r2SCAN+rVV10 run on fluorinated β-Ga2O3(010), with 11.6 F per nm², top Ga atom (originally bonded to 3 F and 2 O) carrying 3 SCH3 (the surface has 3 F fewer), 1.37 nm² cell (remark: a state may be metastable; the surface is metastable, as it has a lower form) finished: Bader charge of the Ga atom = 1.64 e, summed ligand Bader charge = -1.00 e, outward movement of the Ga atom = 0.21 Å, shortest bond length between the Ga atom and the surface = 1.90 Å, number of surface bonds retained by the Ga atom = 2